DFT results

According to r2SCAN meta-GGA, HfTaAl4 (space group F-43m, #216) has an elastic tensor component C11 of 297 GPa, an elastic tensor component C12 of 66.4 GPa and an elastic tensor component C44 of 96.1 GPa.
According to r2SCAN meta-GGA, ThAu2Al2 (space group P4/nmm) has an elastic tensor component C11 of 202 GPa, an elastic tensor component C12 of 70.5 GPa, an elastic tensor component C13 of 103 GPa, an elastic tensor component C33 of 175 GPa, an elastic tensor component C44 of 67.2 GPa and an elastic tensor component C66 of 48.7 GPa.
According to r2SCAN meta-GGA, CuSbF7 (space group Imma, #74) has an elastic tensor component C11 of 86.3 GPa, an elastic tensor component C12 of 23.1 GPa, an elastic tensor component C13 of 9.7 GPa, an elastic tensor component C22 of 55.0 GPa, an elastic tensor component C23 of 14.1 GPa and an elastic tensor component C33 of 9.7 GPa.
At the r2SCAN+rVV10 level, BaSrCdBiAs (space group Cmc2_1, #36) shows an elastic tensor component C44 of 13.7 GPa, an elastic tensor component C55 of 27.6 GPa and an elastic tensor component C66 of 32.7 GPa.
According to r2SCAN meta-GGA, ZrNi2Rh (space group P4/mmm) has an elastic tensor component C11 of 304 GPa, an elastic tensor component C12 of 162 GPa, an elastic tensor component C13 of 144 GPa, an elastic tensor component C33 of 268 GPa, an elastic tensor component C44 of 121 GPa and an elastic tensor component C66 of 109 GPa.
According to r2SCAN meta-GGA, ZnInGaSe2S2 (space group P1, #1) has an elastic tensor component C45 of 0.1 GPa, an elastic tensor component C46 of 0.0 GPa and an elastic tensor component C56 of 0.1 GPa.
At the r2SCAN meta-GGA level, TiFeCo2Ir2Al2 (space group P-4m2, #115) shows an elastic tensor component C11 of 378 GPa, an elastic tensor component C12 of 92.3 GPa, an elastic tensor component C13 of 164 GPa, an elastic tensor component C33 of 302 GPa, an elastic tensor component C44 of 137 GPa and an elastic tensor component C66 of 68.6 GPa.
According to r2SCAN+rVV10, Ti(N3)Cl3 (space group P-1) has an elastic tensor component C24 of 0.3 GPa, an elastic tensor component C25 of -1.2 GPa, an elastic tensor component C26 of -1.6 GPa, an elastic tensor component C34 of 0.3 GPa, an elastic tensor component C35 of -1.1 GPa and an elastic tensor component C36 of -1.7 GPa.
At the r2SCAN+U level, Mn2NbV3O12 (space group P1, #1) shows an elastic tensor component C24 of -16.7 GPa, an elastic tensor component C25 of 12.5 GPa, an elastic tensor component C26 of 25.2 GPa, an elastic tensor component C34 of -16.5 GPa, an elastic tensor component C35 of 16.7 GPa and an elastic tensor component C36 of 14.7 GPa.
According to r2SCAN meta-GGA, Ni4AgIn (space group F-43m) has an elastic tensor component C11 of 225 GPa, an elastic tensor component C12 of 129 GPa and an elastic tensor component C44 of 63.3 GPa.
According to r2SCAN+rVV10, C8H12Ag2N4O6S (space group C2/c) has an elastic tensor component C11 of 71.8 GPa, an elastic tensor component C12 of 43.4 GPa, an elastic tensor component C13 of 25.5 GPa, an elastic tensor component C22 of 35.6 GPa, an elastic tensor component C23 of 18.3 GPa and an elastic tensor component C33 of 42.8 GPa.
According to r2SCAN meta-GGA, Ca2Pd3AgAl4 (space group P-4m2, #115) has an elastic tensor component C11 of 120 GPa, an elastic tensor component C12 of 57.2 GPa, an elastic tensor component C13 of 86.0 GPa, an elastic tensor component C33 of 104 GPa, an elastic tensor component C44 of 26.8 GPa and an elastic tensor component C66 of 18.0 GPa.